crystal  system  functional  remark  core-level In 3d binding-energy shift (relative to its element's mean in the defect-free film, mean over 38 sites where that is In) [eV]  core-level In 3d binding-energy shift (relative to its element's mean in the defect-free film, lowest of 38 sites where that is In) [eV]  core-level In 3d binding-energy shift (relative to its element's mean in the defect-free film, highest of 38 sites where that is In) [eV]  core-level In 3d binding-energy shift (relative to its element's mean in the defect-free film, mean over the 10 sites where it's bonded to 3 O) [eV]  core-level In 3d binding-energy shift (relative to its element's mean in the defect-free film, mean over the 22 sites where it's bonded to 4 O) [eV]  core-level In 3d binding-energy shift (relative to its element's mean in the defect-free film, mean over the 5 sites where it's bonded to 5 O) [eV]
amorphous InGaZnO4 of low density (5.53 g/cm³)  metal with a share of the trapped electrons at interstitial H (charge -1; with two electrons trapped on metals)  r2SCAN ΔSCF  not checked against measurements; a learned potential made the glass; without the cell's charged background, about 0.2 eV higher per unit of positive charge; some sites may ionize in a larger cell; some sites aren't minima in HSE06; most sites include a lasting rearrangement of the glass; most sites are probably less stable than at charge +1  -0.32  -0.91  0.36  -0.33  -0.34  -0.29